Calculated properties

Compound & Case & Theory & Remark & Result \\
\hline
clean a-InGaZnO4 slab & surface O atom (bonded to Ga, and to C of the adsorbate; 0.3 Å below the adsorbate-free surface's top heavy atom) beside reacted CF2 (split into CF (on Ga and O) and F (on Ga and Zn)), adsorbed at an areal density of 0.86/nm² & HSE06 ΔSCF on r²SCAN+rVV10 geometries & its lab check passed, but had no case like this; one small patch, and a learned potential made the glass; other products may be lower; less sure, as electrons probably drifted into a level that the hole pulls down & core-level O 1s binding energy (from the vacuum level of the adsorbate-free surface, calibrated to one measured line) 539.92 eV; core-level O 1s binding-energy shift (relative to the substrate's own line) 3.88 eV \\
amorphous SiO2 with 4.1×10¹⁴ OH/cm² & reaction [C4H10O3P]* + Mo(CO)6 → [C4H10O3P]Mo(CO)5* + CO at a full inhibitor layer of butylphosphonic acid (bound by BuPO3H2 + OH* → PC4H10O3* + H2O; 3.4 per nm²), less one molecule per cell,, surface cell area 1.45 nm² & optB88-vdW//r²SCAN+rVV10 & not checked against measurements; an unconfirmed saddle; one patch of a glass that a learned potential made; the slab has a lower form & transition-state energy (relative to the separated reactants) 0.09 eV; activation barrier (from the adsorbed state) 1.34 eV \\
reaction Ru(chd)(CO)2* → Ru(chd)(CO)* + CO* on Ru(0001) & chd: 1,3-cyclohexadiene & harmonic transition-state theory on optB88-vdW//rev-vdW-DF2 & the same calculation in rev-vdW-DF2 missed its lab check on barriers & log10 of the forward rate constant in s⁻¹ (200 °C) 11.0; log10 of the forward rate constant in s⁻¹ (300 °C) 11.4; log10 of the forward rate constant in s⁻¹ (400 °C) 11.7; log10 of the backward rate constant in s⁻¹ (300 °C, per site at unit coverages) 9.7 \\
baddeleyite-type HfO2 & Fe on the Hf site, net magnetization 4 μB (q = 0), 5 μB (q = -1) & HSE06 & the spin is unsure & mass-weighted displacement ΔQ between the charge states (0/-1) 2.61 amu^½ Å; largest displacement of an atom between the charge states (0/-1) 0.19 Å \\
Si(111):H (1 H per top Si) + 3.5 HCl/nm² & recoil ejection of SiCl3 from the surface, 3.779 eV center-of-mass recoil of SiCl3 along the outward normal, with its Si atom 1.10 Å below the highest atom and 1 Si-Si bond to the substrate, cell area 1.15 nm², T = 0 K, one trajectory & r²SCAN molecular dynamics & - & greatest force pulling the SiCl3 back 2.10 eV/Å; rise of the SiCl3 at the greatest force 1.28 Å; angle of its flight from the normal (as the SiCl3 comes clear) 34 degrees; kinetic energy of its lateral motion (as the SiCl3 comes clear) 0.04 eV; kinetic energy of its rotation and vibration (as the SiCl3 comes clear) 0.05 eV; kinetic energy of the slab (as the SiCl3 comes clear) 0.69 eV \\